Calculated properties

- amorphous SiO2 with 4.1 OH per nm², carrying the product of O-H* + Ru(acac)2(CO)2 → O-Ru(acac)(CO)2* + Hacac, reaction Ru(acac)(CO)2* + H2 → RuH(CO)2* + Hacac, in-plane cell area 1.45 nm², pressure of the gas 10 Pa: transition-state theory on HSE06-D3(BJ)//r2SCAN+rVV10 (remark: not checked against measurements; one patch of a glass that a learned potential made; the precursor's own reaction is doubtful; the slab has a lower form) Arrhenius activation energy of the reaction from the adsorbed state (250 °C) 0.78 eV, log10 of the rate constant of the reaction from the adsorbed state in s⁻¹ (250 °C) 4.7, log10 of the reverse rate constant in s⁻¹ (250 °C) 1.7, Arrhenius activation energy of desorption of the gaseous product (250 °C) 1.59 eV, log10 of the rate constant of desorption of the gaseous product in s⁻¹ (250 °C) 3.0, log10 of the reaction probability per collision (250 °C) -5.3
- bare W(110), reaction SiMe2(tBu)(NMe2) → SiMe2(tBu)* + NMe2* (SiMe2(tBu)(NMe2) = (tert-butyl)(dimethylamino)dimethylsilane), 1.13 nm² cell: RPBE//r2SCAN+rVV10 (remark: not checked against measurements) reaction energy (from the separated reactants to the adsorbed products) 0.14 eV
- clean Ru(0001), bis(ethylcyclopentadienyl)ruthenium adsorbed on a full inhibitor layer of chlorotrimethylsilane (bound by SiMe3Cl → SiC3H8Cl* + ½ H2; 2.5 per nm²), 1.57 nm² supercell: r2SCAN+rVV10 shortest distance from the molecule's H to an inhibitor's Cl 2.74 Å, height of the precursor's Ru above the undisturbed layer's top heavy atom 2.5 Å, net Bader charge of the adsorbed molecule 0.00 e
- m-HfO₂(1̄11) with surface hydroxyls present as bridging OH (2.3 nm⁻²) and terminal OH (2.3 nm⁻²), reaction MoO2Cl2 → MoO2Cl* + Cl* at a full inhibitor layer of butanethiol (bound by BuSH + OH* → C4H9S* + H2O; 3.8 per nm²), in-plane cell area 1.31 nm², pressure of the gas 10 Pa: transition-state theory on r2SCAN+rVV10 (remark: not checked against measurements; from a constrained structure, not a true saddle; the top may be a constrained point on the way into the layer; the top of the way in, as none of the reaction's own was located; with estimated vibrations) log10 of the prefactor of the reaction from the adsorbed state in s⁻¹ (400 °C) 12.8, log10 of the rate constant of the reaction from the adsorbed state in s⁻¹ (400 °C) 6.2
- clean Cu(111), reaction [C6H6N]* + HfCp2Me2 → Me* + [C6H6N]Hf(C5H5)2Me (HfCp2Me2 = bis(cyclopentadienyl)dimethylhafnium) at a full inhibitor layer of aniline (bound by aniline → C6H6N* + ½ H2; 5.4 per nm²), less one molecule per cell,, in-plane cell area 1.48 nm², pressure of the gas 10 Pa: transition-state theory on optB88-vdW//r2SCAN+rVV10 (remark: not checked against measurements; a surface atom is drawn up, over an unknown barrier; an inhibitor lifts off the surface, over an unknown barrier; from a constrained structure, not a true saddle; with estimated vibrations) log10 of the net rate per site in s⁻¹, ignoring competing reactions (150 °C) -12.0, log10 of the net rate per site in s⁻¹, ignoring competing reactions (250 °C) -9.3, log10 of the net rate per site in s⁻¹, ignoring competing reactions (350 °C) -7.9
- TiN(111), with a full layer of O in the places of the next N, and H on one O in three, reaction O-H* + Ru(tmm)(CO)3 → O-Ru(CO)3(tmm·H)* (Ru(tmm)(CO)3 = tricarbonyl(trimethylenemethane)ruthenium) at a full inhibitor layer of 3-hexyne (bound by hexyne + H* → C6H11*; 3.1 per nm²), 1.62 nm² cell, gas at 10 Pa: transition-state theory on rev-vdW-DF2//r2SCAN+rVV10 (remark: not checked against measurements; a structure isn't fully relaxed; from a constrained structure, not a true saddle; other bonds change too; the final products' energy is unknown; with estimated vibrations) log10 of the net rate per site in s⁻¹, ignoring competing reactions (150 °C) -38.6, log10 of the net rate per site in s⁻¹, ignoring competing reactions (250 °C) -31.3, log10 of the net rate per site in s⁻¹, ignoring competing reactions (350 °C) -26.3
- β-Si₃N₄(0001) surface terminated with 6.0 Si-H and 6.0 NH groups per nm², reaction Si-H* + Ru(dmbd)(CO)3 → Si-Ru(CO)3(dmbd·H)* (Ru(dmbd)(CO)3 = tricarbonyl(2,3-dimethylbutadiene)ruthenium), in-plane cell area 1.50 nm², pressure of the gas 10 Pa: transition-state theory on r2SCAN+rVV10 (remark: this method missed its lab check on sticking probabilities; with estimated vibrations) log10 of the prefactor of the reaction from the adsorbed state in s⁻¹ (250 °C) 13.3, log10 of the rate constant of the reaction from the adsorbed state in s⁻¹ (250 °C) -5.7
- Si(100)-(2×1) with one Si–NH₂ and one Si–H per dimer and all Si–NH₂ sites along the same edge of the row, reaction N-H* + HfCp(NMe2)3 → N-Hf(C5H5)(NMe2)2* + HNMe2 (HfCp(NMe2)3 = (cyclopentadienyl)tris(dimethylamido)hafnium), 1.18 nm² supercell: r2SCAN+rVV10 H-N distance at the transition state (a bond that the reaction forms) 1.35 Å, Hf-N distance at the transition state (a bond that the reaction forms) 2.41 Å, N-H distance at the transition state (a bond that the reaction breaks) 1.26 Å, Hf-N distance at the transition state (a bond that the reaction breaks) 2.28 Å, lower bound on the transition state's imaginary frequency 1116 cm-1, zero-point correction to the transition-state energy (relative to the separated reactants) -0.01 eV